MgSnP, (10-11) film, about 8 Å thick (on the ordered crystal's own axes), with Pb for the outermost Sn | SCAN+rVV10 | calculated band gap: 0.0 eV
Sc4AgZnGa2 intermetallic [No. 166], point defect Vac_Sc^× (8-fold site), 32-atom cell | PBEsol | density of states within about 0.4 eV of the Fermi level: 0.735 states/eV per atom
cadmium tin mercury selenide CdSnHg2Se4 [No. 31] | PBEsol (remark: doubtful) | hole mass (harmonic mean over directions): 0.798 m_e
Se2S [P21] | evGW0@r²SCAN | calculated widest gap near the Fermi level: 2.626 eV | calculated gap between filled and empty levels: 2.626 eV
La2Rh2Au intermetallic [No. 127] | PBEsol | formation energy: -0.7 eV per atom
scandium chromium germanide ScCr6Ge6 [No. 191], (10-11) surface plane, 11.5 Å film | HISS | calculated band gap: 0.0 eV
PtSnMoS6 [P312], sheet, 3 layers | r²SCAN+rVV10 (remark: doubtful: the cells may differ in a second way, such as a distortion that only some of them made, so their differences needn't come from the stated change) | ionization potential: 5.9 eV
ruthenium boride Ru2B3 [No. 194], point defect Cl_B (6-fold site), 1 in 24 | HSE06 | substitution energy: 6.4 eV
MgLa3Al2 intermetallic [No. 123], (110) surface plane, 10.6 Å film | PBEsol | work function: 2.9 eV
manganese germanide Mn2Ge [No. 189], (10-10) surface plane, 22.3 Å film | PBEsol | calculated band gap: 0.0 eV
Li2O [P42/mnm], (001) surface, 13.8 Å film | r2SCAN | electron affinity: 1.4 eV
lanthanum zirconium silicide LaZrSi [No. 129], point defect Nb_Zr, 1 in 8 | optPBE-vdW (remark: doubtful: it includes the strain energy of another functional's geometry) | substitution energy: 0.2 eV